Computed values

Q: What does HSE give for the (101) surface of Ba4AgIn (space group P4/mmm) (7.9 Å film) (remark: doubtful: it includes the strain energy of another functional's geometry)?
A: The γ$_{surf}$ is 0.36 J m⁻².

Q: What does PET-OMat-S (machine-learned potential) give for the (311) surface of damiaoite (PtIn$_{2}$) (5.8 Å thick film)?
A: The γ$_{surf}$ is 0.90 J m⁻².

Task: estimate the LDA result for ordered Ta$_{0.75}$Nb$_{0.25}$P(100) (space group No. 44) (8.2 Å thick film) (remark: doubtful: it includes the strain energy of another functional's geometry).
Answer: γ$_{surf}$ 2.92 J m⁻²

Q: What does EAM (force field) give for the (110) surface of TiCoNiCu (space group P4mm) (6.3 Å film)?
A: The γ$_{surf}$ is 1.67 J m⁻².

Q: What does BEEF-vdW give for NaNpCO$_{5}$(100) (space group No. 31) (4.9 Å thick film) (remark: doubtful: it includes the strain energy of another functional's geometry)?
A: The γ$_{surf}$ is 0.72 J m⁻².

Task: estimate the r²SCAN result for TaMoN(010) (space group No. 8) (5.9 Å thick film) (remark: doubtful: the cells may differ in a second way, such as a distortion that only some of them made, so their differences needn't come from the stated change).
Answer: γ$_{surf}$ 2.65 J m⁻²

Task: estimate the SevenNet-0 (machine-learned potential) result for CoPt$_{5}$(110) (space group No. 123) (7.7 Å thick film).
Answer: γ$_{surf}$ 1.88 J m⁻²

Q: What does r2SCAN+SOC give for Ca$_{6}$AuSb$_{2}$(10$\bar{1}$0) (space group No. 189) (14.2 Å thick film) (remark: doubtful: it includes the strain energy of another functional's geometry)?
A: The γ$_{surf}$ is 0.57 J m⁻².

Q: What does r2SCAN+rVV10 give for L12 Fe$_{3}$Pt(311) (5.5 Å thick film) (remark: doubtful: it includes the strain energy of another functional's geometry)?
A: The γ$_{surf}$ is 2.58 J m⁻².

Task: estimate the PET-OMat-S (machine-learned potential) result for Cr$_{8}$Rh(101) (space group No. 139) (8.1 Å thick film).
Answer: γ$_{surf}$ 2.92 J m⁻²

Task: estimate the r²SCAN result for the (001) surface of La2AsSe (space group I41/amd) (9.1 Å film).
Answer: γ$_{surf}$ 0.62 J m⁻²

Q: What does SOGGA give for WRh$_{2}$(010) (space group No. 62) (4.3 Å thick film) (remark: doubtful: it includes the strain energy of another functional's geometry)?
A: The γ$_{surf}$ is 2.98 J m⁻².

Q: What does HISS give for TiRhPtZn(100) (space group No. 119) (8.0 Å thick film) (remark: doubtful: it includes the strain energy of another functional's geometry)?
A: The γ$_{surf}$ is 2.52 J m⁻².

Q: What does GGA-PBEsol give for the (11-20) surface of In3Al2P4Sb (space group R3m) (6.2 Å film)?
A: The γ$_{surf}$ is 0.72 J m⁻².

Q: What does r²SCAN give for RuRhAlSi(110) (space group No. 216) (10.4 Å thick film)?
A: The γ$_{surf}$ is 1.66 J m⁻².

Q: What does HSE give for Ni$_{3}$Te$_{2}$Se$_{4}$(110) (space group No. 12) (3.6 Å thick film) (remark: doubtful: it includes the strain energy of another functional's geometry)?
A: The γ$_{surf}$ is 0.35 J m⁻².